LDA predicts that ordered Y3In0.5Ga0.5N4 (C2/m, no. 12) (+1.6% strain along the [010] axis, no transverse cell relaxation) has a mean nearest-neighbour distance of 2.339 Å, a minimum distance from In to its nearest neighbors of 2.311 Å and a largest In–ligand distance in the first coordination shell of 2.360 Å.

PBEsol predicts that PtNiPd2Ge4 (Pm, no. 6) (-2.4% biaxial strain parallel to (001), zero out-of-plane strain) has a mean nearest-neighbour distance of 2.407 Å, a minimum distance from Pt to its nearest neighbors of 2.499 Å and a largest Pt–ligand distance in the first coordination shell of 2.898 Å.

PBEsol gives ordered In0.5Al0.5P0.5As0.5 (Pm, no. 6) (with the lattice vectors of InGaPAs) a mean nearest-neighbour distance of 2.445 Å and a ⟨d⟩ from the Al site to its 4 NNs of 2.428 Å.

PBE+D3(BJ) gives ordered W0.25Mo0.75S1.75Se0.25 (P3m1, no. 156) (+2% biaxial strain parallel to (0001), zero out-of-plane strain) a mean nearest-neighbour distance of 2.427 Å, a minimum distance from Mo to its nearest neighbors of 2.409 Å and a largest Mo–ligand distance in the first coordination shell of 2.526 Å.

r²SCAN gives Nb5Ge3 (I4/mcm, no. 140) (+2% biaxial strain parallel to (001), zero out-of-plane strain) a mean nearest-neighbour distance of 2.665 Å, a minimum distance from Nb to its nearest neighbors of 2.654 Å and a largest Nb–ligand distance in the first coordination shell of 3.253 Å.

r²SCAN gives B2 RuAl (Pm-3m) (on the lattice of RuGa) a mean nearest-neighbour distance of 2.598 Å and a ⟨d⟩ from the Al site to its 8 NNs of 2.598 Å.

r2SCAN+D3(BJ) gives copper(II) fluoride (Pbca, no. 61) (+1% strain along the [100] axis, no transverse cell relaxation) a mean nearest-neighbour distance of 1.902 Å, a minimum distance from F to its nearest neighbors of 1.902 Å and a largest F–ligand distance in the first coordination shell of 1.908 Å.

r²SCAN predicts that strontium aluminum tantalate (P4/mmm, no. 123) (with the lattice vectors of Sr2ScTaO6) has a mean nearest-neighbour distance of 2.148 Å and a ⟨d⟩ from the Al site to its 6 NNs of 2.042 Å.

PBEsol gives ZnCoAsBr (R3m, no. 160) (+2.4% biaxial strain parallel to (0001), zero out-of-plane strain) a mean nearest-neighbour distance of 2.339 Å, a minimum distance from Br to its nearest neighbors of 2.411 Å and a largest Br–ligand distance in the first coordination shell of 2.628 Å.

r²SCAN predicts that ordered Ta0.5Nb0.5MoAl6 (Pmmm, no. 47) (-3.6% strain along the [100] axis, no transverse cell relaxation) has a mean nearest-neighbour distance of 2.636 Å, a minimum distance from Mo to its nearest neighbors of 2.581 Å and a largest Mo–ligand distance in the first coordination shell of 2.878 Å.

PBE gives Cs4PbCl6 (R-3c) (-2.4% biaxial strain in the (11-20) plane, other dimensions held) a mean nearest-neighbour distance of 3.125 Å, a minimum distance from Pb to its nearest neighbors of 2.905 Å and a largest Pb–ligand distance in the first coordination shell of 2.917 Å.

PBEsol predicts that a nanosheet of titanium nitride iodide (ε = +4% along the shortest lattice translation, zero transverse strain) has a mean nearest-neighbour distance of 2.280 Å, a thickness t measured between outermost atomic centres of 5.650 Å, a minimum distance from N to its nearest neighbors of 2.005 Å and a largest N–ligand distance in the first coordination shell of 2.048 Å.

PBE predicts that Cr3TiO6 (R3, no. 146) (applied [1-100]–[0001] shear of +1.5%) has a mean nearest-neighbour distance of 1.971 Å, a minimum distance from O to its nearest neighbors of 1.959 Å and a largest O–ligand distance in the first coordination shell of 2.099 Å.

PBEsol predicts that a nanosheet of ReTaSe4 has a mean nearest-neighbour distance of 2.517 Å, a thickness t measured between outermost atomic centres of 3.405 Å, a cell parameter a of 3.299 Å, a unit-cell edge length b of 5.704 Å and a ⟨d⟩ from the Re site to its 6 NNs of 2.513 Å.

r²SCAN gives Pd2SrAs2 (I4/mmm, no. 139) (+3% biaxial strain parallel to (001), zero out-of-plane strain) a mean nearest-neighbour distance of 2.758 Å.

PBEsol predicts that ordered Mg0.6Zn0.4S (Immm, no. 71) (-3% strain along the [010] axis, no transverse cell relaxation) has a mean nearest-neighbour distance of 2.484 Å, a minimum distance from Mg to its nearest neighbors of 2.484 Å and a largest Mg–ligand distance in the first coordination shell of 2.594 Å.

PBE predicts that a sheet of SnPtSe4 (+2.4% uniaxial strain in its plane, at right angles to a shortest lattice vector, other dimensions held) has a mean nearest-neighbour distance of 2.580 Å, a thickness t measured between outermost atomic centres of 2.970 Å, a minimum distance from Pt to its nearest neighbors of 2.546 Å and a largest Pt–ligand distance in the first coordination shell of 2.549 Å.

r²SCAN predicts that Sn2CdO3 (C2/m, no. 12) (+2.4% strain along the [010] axis, no transverse cell relaxation) has a mean nearest-neighbour distance of 2.172 Å, a minimum distance from Sn to its nearest neighbors of 2.132 Å and a largest Sn–ligand distance in the first coordination shell of 2.231 Å.

LDA predicts that Pt5Mo (Cm, no. 8) (+3% biaxial strain parallel to (001), zero out-of-plane strain) has a mean nearest-neighbour distance of 2.719 Å, a minimum distance from Mo to its nearest neighbors of 2.697 Å and a largest Mo–ligand distance in the first coordination shell of 2.964 Å.

PBEsol gives AuCs2O4 (I4/mmm, no. 139) (with the lattice vectors of Cs2AuF4) a mean nearest-neighbour distance of 2.340 Å and a mean first-shell distance at the O site of 2.188 Å.

PBEsol gives BiVSe4 (Cmmm) (on the lattice of BiNbSe4) a mean nearest-neighbour distance of 2.551 Å and a ⟨d⟩ from the V site to its 6 NNs of 2.488 Å.

r²SCAN predicts that Zn2HgO3 (P3m1, no. 156) (with the lattice vectors of CdZn2O3) has a mean nearest-neighbour distance of 1.981 Å and a ⟨d⟩ from the Hg site to its 4 NNs of 2.230 Å.

PBE predicts that TaNb2TiO8 (Pm, no. 6) (+3.6% biaxial strain parallel to (010), zero out-of-plane strain) has a mean nearest-neighbour distance of 1.985 Å, a minimum distance from O to its nearest neighbors of 1.898 Å and a largest O–ligand distance in the first coordination shell of 2.586 Å.

PBEsol gives Ni5PtSi3 (Amm2, no. 38) (+2.4% biaxial strain parallel to (001), zero out-of-plane strain) a mean nearest-neighbour distance of 2.317 Å.